Crystal; Space group; Case; Theory; Result; experiment
TlMg2Y; P4/mmm, no. 123; -; r²SCAN; atomic volume 24 Å³ per atom; -
Cu2SeS; P-4m2, no. 115; -; PBEsol+Gutzwiller; "m*/m_band (Gutzwiller approximation) 1.00; electronic specific heat coefficient per formula unit (Gutzwiller approximation) 5.8 mJ/(mol K²); Gutzwiller rms local moment √⟨m_z²⟩ at the most magnetic site 0.40 μ_B"; -
K2NiP; P-6m2; element: Ni; r2SCAN, with a core hole; "site-averaged nickel 2p3/2 XPS binding energy calculated with a core hole 852.33 eV; maximum Ni 2p3/2 BE difference between sites 0.00 eV"; -
LiHfF5; I-4; -; r²SCAN; ΔHf -3.8 eV atom⁻¹; -
orthoenstatite-type MgGeO3; -; -; r²SCAN; "density 4.27 g/cm^3; decomposition energy (negative if stable) 6 meV per atom; cohesive energy of the solid 5.17 eV atom⁻¹"; MgGeO3 (ilmenite, R-3): density 4.97 g/cm³
sellaite (MgF2); -; -; HSE06; theoretical band gap 9.5 eV; band gap 12.2 eV
Hg2SiF6; P212121; -; r2SCAN+rVV10; "density 7.05 g/cm^3; cohesive energy of the solid 3.83 eV atom⁻¹"; -
PtSrO3; Cmcm, no. 63; -; r²SCAN; theoretical band gap 1.4 eV; -
GaInZnS4; I-4, no. 82; -; HSE06; "theoretical Eg^dir 3.05 eV; density 3.88 g/cm^3; decomposition energy (negative if stable) -3 meV per atom"; -
YBr3Cl2O4; P-1, no. 2; -; r2SCAN+rVV10; "minimum optical phonon frequency at q = 0 12 1/cm; maximum zone-center phonon frequency with LO-TO splitting 843 1/cm"; -
Cs3SbO4; Pnma; -; HSE06; theoretical Eg^dir 4.65 eV; -
NaK3B3N3; P3, no. 143; compare: mixture; GGA-PBEsol; "V_PBEsol 30.87 Å³ per atom; PBEsol formation energy -0.756 eV atom⁻¹"; -